First-principles data

Crystal & System & Functional & Remark & Result \\
\hline
(101) surface of α-cristobalite SiO2 with 4.9 Q³ silanols per nm² & reaction O-AlMe2* + tBuOH → O-AlMe(OtBu)* + CH4 (co-reactant's ligand exchange; following O-H* + AlMe3 → O-AlMe2* + CH4; the grafted Al is bonded to one O and one OH of the surface), cell area 1.63 nm² & transition-state theory on HSE06-D3(BJ)//r2SCAN+rVV10 & r2SCAN+rVV10 missed its lab check on barriers & log10 of the rate constant of crossing the barrier in s⁻¹ (from the adsorbed state, 100 °C) 2.1; log10 of the rate constant of crossing the barrier in s⁻¹ (from the adsorbed state, 200 °C) 4.3; log10 of the rate constant of crossing the barrier in s⁻¹ (from the adsorbed state, 300 °C) 5.7; log10 of the rate constant of crossing the barrier in s⁻¹ (from the adsorbed state, 400 °C) 6.8 \\
otherwise passivated Si(001)-(2×1):Cl surface & reaction F* + H* → HF(g) (recombinative desorption) at the two atoms of one dimer (Si-F and Ge-H), cell area 2.36 nm² & transition-state theory on r2SCAN+rVV10 & this method missed its lab check on barriers; the products lie above the transition state & log10 of the rate constant of crossing the barrier in s⁻¹ (400 °C) -5.0; log10 of the rate constant of crossing the barrier in s⁻¹ (600 °C) -0.8; log10 of the rate constant of crossing the barrier in s⁻¹ (800 °C) 1.8; log10 of the rate constant of crossing the barrier in s⁻¹ (1000 °C) 3.7 \\